formula, space group, system, method, remark, result
Nb6PdW, "I4/mmm, tetragonal", -, DFT (PBEsol), -, elastic stiffness constant C33 302.8 GPa; elastic stiffness constant C44 66.87 GPa; polycrystalline Poisson's ratio ν (Hill average) 0.352; aggregate compressional wave velocity VP 5.339 km s⁻¹; polycrystalline transverse sound velocity 2.549 km s⁻¹; θD from elastic constants 332.4 K
Ag5Pd, "Cmmm, orthorhombic", -, PET-OMat-S (machine-learned potential), -, V/N 17 Å³/atom
MgPtAl, Pnma, "neutral Pt vacancy, 24-atom cell", r2SCAN+rVV10, -, electronic density of states near the Fermi level (within about 0.4 eV) 0.330 states/eV per atom
AgCuFe2Pd6, "Cm, monoclinic", -, EAM (force field), -, V/N 14 Å³/atom
ThCr2Si2-type Fe2Ge2Tb, -, -, hybrid DFT (HSE06), "doubtful: the run may have ended in a false, metastable or unconverged electronic or spin state", electronic density of states near the Fermi level (within about 0.2 eV) 0.886 states/eV per atom; near-EF spin polarization -72.79 %; max. atomic spin moment ms 6.073 μB
AuHfPd2, "P4/mmm, tetragonal", "neutral Pd_Hf center, 32-atom supercell", r2SCAN+SOC, -, electronic density of states near the Fermi level (within about 0.4 eV) 0.322 states/eV per atom
Ca3OSi, "Imma, orthorhombic", "P_O center, substitution level 1/6", DFT (r2SCAN), -, lattice parameter a 6.785 Å; unit cell dimension b 9.618 Å; unit cell dimension c 6.808 Å; mean dopant–neighbour distance over the 6 closest atoms 2.598 Å; per-atom volume change ΔV/V0 7.121 %
Nb4Ru, C2/m, -, r2SCAN+SOC, doubtful: it includes the strain energy of another functional's geometry, formation energy per atom -0.2 eV per atom
TaNb6MoC4, P3m1, "neutral C vacancy (site 2 of 4), 48-atom cell", r2SCAN+SOC, -, electronic density of states near the Fermi level (within about 0.4 eV) 0.463 states/eV per atom
(100)-oriented CeIr2Sn2 surface, "P4/nmm, tetragonal", 4.4 Å thick film, DFT (PBEsol), -, magnetic moment 0.0 μB/atom
BeCrS7Y3, "P6_3, hexagonal", "Sb_S center (site 2 of 3), substitution level 1/14", DFT (PBEsol), not the ground state, net spin magnetisation per cell 5.011 μB; max. atomic spin moment ms 2.580 μB
Pb8S3Se3Sn2Te4, "Amm2, orthorhombic", -, hybrid DFT (HSE06), -, calculated band-gap energy 0.8 eV
SrZn2Sn2, P21/m, -, v2-sregTM, -, electronic density of states near the Fermi level (within about 0.2 eV) 0.221 states/eV per atom
GaRhY, "Pnma, orthorhombic", -, DFT (r2SCAN), -, electronic density of states near the Fermi level (within about 0.4 eV) 0.563 states/eV per atom
BFe6Ge2, "P-62m, hexagonal", "Sb_Ge center, substitution level 1/6", r2SCAN+rVV10, doubtful: it includes the strain energy of another functional's geometry, substitutional energy 1.4 eV
AgCoCl3, Cmc21, "sheet, 1 layer", r2SCAN+D3(BJ), not the ground state, max. atomic spin moment ms 2.546 μB